Calculations on Co5In2Ni in R3m (+2% biaxial strain in the (10-10) plane) with HSE06 yield a theoretical band gap of 0.00 eV.
Calculations on ordered Cd0.2Hg0.6Mg0.2Se in Imm2 with B3LYP yield a theoretical band gap of 0.93 eV.